DFT results

Formula & Case & Method & Remark & Result \\
\hline
amorphous Si3N4 with 4.3 NH2 and 4.3 NH per nm² & reaction N-H* + Hf(NMe2)4 → N-Hf(NMe2)3* + HNMe2 (Hf(NMe2)4 = tetrakis(dimethylamido)hafnium) at a full inhibitor layer of pinacolborane (bound by HBpin + H* → BC6H12O2* + H2; 1.7 per nm²), less one molecule per cell,, 1.16 nm² cell, gas at 10 Pa & transition-state theory on r²SCAN+rVV10 & not checked against measurements; its edge-sharing tetrahedra may be unusually reactive; one patch of a glass that a learned potential made; the slab has a lower form; with estimated vibrations & log10 of the back-reaction rate constant in s⁻¹ at 250 °C 11.3; log10 of the probability of reaction per gas-surface collision at 250 °C -1.8 \\
amorphous SiO2 with 4.1 OH per nm² & H2O adsorbed on a full inhibitor layer of butanoic acid (bound by nPrCOOH + OH* → C4H7O2* + H2O; 3.4 per nm²), 1.45 nm² cell, gas at 10 Pa & transition-state theory on optB88-vdW//r²SCAN+rVV10 & r2SCAN+rVV10 missed its lab check on layers' densities and losses; one patch of a glass that a learned potential made; the slab has a lower form & base-10 logarithm of the equilibrium fractional coverage of the intact adsorbate at 250 °C, without reactions -7.5 \\
amorphous Al2O3 with 7.2 OH per nm² & reaction [C6H6N]* + ZnEt2 → Et* + [C6H6N]ZnEt (ZnEt2 = diethylzinc) at a full inhibitor layer of aniline (bound by aniline + OH* → C6H6N* + H2O; 4.5 per nm²), 1.11 nm² cell, gas at 10 Pa & transition-state theory on r²SCAN+rVV10 & not checked against measurements; a higher saddle may lie on the way; one patch of a glass that a learned potential made; the slab has a lower form; with estimated vibrations & log10 of the prefactor of the reaction from the adsorbed state in s⁻¹ at 250 °C 11.7; log10 of the forward rate constant from the adsorbed state (s⁻¹) at 250 °C -12.1 \\
clean (0001) surface of ruthenium & reaction HfCl4 → HfCl3* + Cl* at a full inhibitor layer of 1,3-diisopropylimidazol-2-ylidene (bound by IiPr → C9H15N2* + ½ H2; 1.9 per nm²), 1.57 nm² supercell & r²SCAN+rVV10 & not checked against measurements; the inhibitors move aside, over an unknown barrier & ΔE_rxn (separated reactants → adsorbed products) -0.93 eV \\
distorted cubic TaN(100), bare & HfCl4 adsorbed on a full inhibitor layer of (dimethylamino)trimethylsilane (bound by SiMe3(NMe2) → SiC5H14N* + ½ H2; 1.9 per nm²), less one molecule per cell,, 1.54 nm² supercell & rev-vdW-DF2//r²SCAN+rVV10 & not checked against measurements; its electronic state is in doubt; the ideal slab's distortion is peculiar to this cell & E_ads of the molecule (negative = bound) -2.75 eV \\
product state of O-H* + Ru(dmpd)2 → O-Ru(dmpd)* + Hdmpd on amorphous Ta2O5 with 4.7 OH per nm² & reaction Ru(dmpd)* + H2 → RuH* + Hdmpd, 1.27 nm² supercell & HSE06-D3(BJ)//r²SCAN+rVV10 & not checked against measurements; one patch of a glass that a learned potential made; the precursor's own reaction is doubtful; the reference surface relaxed to a lower form; the slab has a lower form & ΔE_rxn (separated reactants → adsorbed products) -0.30 eV; overall energy change of reaction from isolated reactants to isolated products 2.92 eV; overall reaction energy, separated reactants to separated products (annealed surface) 2.13 eV; energy required to desorb the gaseous product 3.22 eV \\
clean (111) surface of copper & reaction HfCp2Me2 → C12H15Hf* + H* (by C-H scission; HfCp2Me2 = bis(cyclopentadienyl)dimethylhafnium), 0.88 nm² supercell, gas pressure 10 Pa & transition-state theory on rev-vdW-DF2//r²SCAN+rVV10 & this method missed its lab check on sticking probabilities; assumes that the H is carried off & log₁₀ of the net reaction rate per surface site (s⁻¹) at 150 °C, side reactions ignored -6.4; log₁₀ of the net reaction rate per surface site (s⁻¹) at 250 °C, side reactions ignored -5.3; log₁₀ of the net reaction rate per surface site (s⁻¹) at 350 °C, side reactions ignored -4.5; log₁₀ of the net reaction rate per surface site (s⁻¹) at 450 °C, side reactions ignored -3.9 \\
bare (100) face of TiN & reaction [C4H9S]* + InCp → C5H5* + [C4H9S]In (InCp = (cyclopentadienyl)indium) at a full inhibitor layer of butanethiol (bound by BuSH → C4H9S* + ½ H2; 5.6 per nm²), 1.78 nm² supercell, gas pressure 10 Pa & transition-state theory on r²SCAN+rVV10 & not checked against measurements; from a constrained structure, not a true saddle; the reference layer relaxed to a lower form; with estimated vibrations & Arrhenius activation energy of the surface reaction starting from the adsorbed state at 250 °C 3.57 eV; log10 of the forward rate constant from the adsorbed state (s⁻¹) at 250 °C -21.9; log10 of the probability of reaction per gas-surface collision at 250 °C -36.5 \\
amorphous HfO2 with 6.7×10¹⁴ OH/cm² & H2O adsorbed on a full inhibitor layer of CF3COOH (bound by CF3COOH + OH* → C2O2F3* + H2O; 4.2 per nm²), 1.19 nm² supercell, gas pressure 10 Pa & transition-state theory on r²SCAN+rVV10 & this method missed its lab check on layers' densities and losses; one patch of a glass that a learned potential made & base-10 logarithm of the equilibrium fractional coverage of the intact adsorbate at 250 °C, without reactions -0.8 \\
amorphous WO3 with 4.1 OH per nm² (a model of tungsten's native oxide), carrying the product of MoO2(acac)2 → MoO2(acac)* + acac* & reaction MoO2(acac)* + H2 → (MoO2(acac)·H2)* (with its H-H bond parted), 1.46 nm² supercell & rev-vdW-DF2//r²SCAN+rVV10 & not checked against measurements; one patch of a glass that a learned potential made; other bonds change too; the path was followed in a higher electronic state; the precursor's own reaction is doubtful & ΔE_rxn (separated reactants → adsorbed products) 0.05 eV \\
clean (111) surface of rhodium & reaction Ru(EtCp)2 → C14H17Ru* + H* (by C-H scission; Ru(EtCp)2 = bis(ethylcyclopentadienyl)ruthenium), 0.99 nm² supercell & rev-vdW-DF2//r²SCAN+rVV10 & r2SCAN+rVV10 missed its lab check on barriers; a higher saddle may lie on the way; crowded by its periodic images; its electronic state is in doubt; r2SCAN+rVV10's magnetism here may be an artefact & transition-state energy referenced to the reactants at infinite separation -1.43 eV \\
clean (110) surface of tungsten & reaction Hf(NMe2)4 → Hf(NMe2)3* + NMe2* (Hf(NMe2)4 = tetrakis(dimethylamido)hafnium) at a full inhibitor layer of pentanenitrile (bound by BuCN → C5H8N* + ½ H2; 2.7 per nm²), 1.48 nm² supercell & r²SCAN+rVV10 & - & Bader charge of the reacting W atom at the transition state 0.63 e; Bader charge of the reacting Hf atom at the transition state 2.42 e; Bader charge of the reacting N atom at the transition state -1.20 e \\
amorphous InGaZnO4 with 6.9×10¹⁴ OH/cm² & reaction O-H* + MoF6 → O-MoF5* + HF (with that O pulled off the surface in the product's settled form), 1.16 nm² supercell & optB88-vdW//r²SCAN+rVV10 & r2SCAN+rVV10 missed its lab check on barriers; one patch of a glass that a learned potential made; other bonds change too; the slab has a lower form & transition-state energy referenced to the reactants at infinite separation -0.96 eV \\
bare WC(0001), ending in W & reaction HfCp(NMe2)3 → Hf(C5H5)(NMe2)2* + NMe2* (HfCp(NMe2)3 = (cyclopentadienyl)tris(dimethylamido)hafnium), 0.88 nm² cell & RPBE//r²SCAN+rVV10 & r2SCAN+rVV10 missed its lab check on barriers; crowded by its periodic images & activation energy from the adsorbed state 0.97 eV; transition-state energy referenced to the reactants at infinite separation 1.35 eV \\
Mo(110)-(2×1)-O (0.5 ML, threefold hollow sites) & reaction Hf(NMe2)4 → HfC6H18N3* + C2H6N* (Hf(NMe2)4 = tetrakis(dimethylamido)hafnium) at a full inhibitor layer of (dimethylamino)trimethylsilane (bound by SiMe3(NMe2) → SiC3H9* + C2H6N*; 1.1 per nm²), 1.82 nm² supercell & r²SCAN+rVV10 & the inhibitors move aside, over an unknown barrier & Bader charge of the reacting Mo atom at the transition state 0.52 e; Bader charge of the reacting O atom at the transition state -1.21 e; Bader charge of the reacting Hf atom at the transition state 2.47 e; Bader charge of the reacting N atom at the transition state -1.21 e \\
Cu2O(100) with 5.6 bridging OH per nm² (a model of copper's native oxide), carrying the product of O-H* + Mo(NtBu)2(NMe2)2 → O-Mo(NtBu)2(NMe2)* + HNMe2 & H2 adsorbed, 1.43 nm² supercell & r²SCAN+rVV10 & not checked against measurements & E_ads of the molecule (negative = bound) -0.10 eV \\